Simulation summary

ZrSnTe (P4/nmm), gap: HSE06, wavelength: 450, period: 100, width: 30, height: 150 by r2SCAN+rVV10, with independent particles → film refractive index at 450 nm 3.86, Im(ñ) of the film at 450 nm 2.41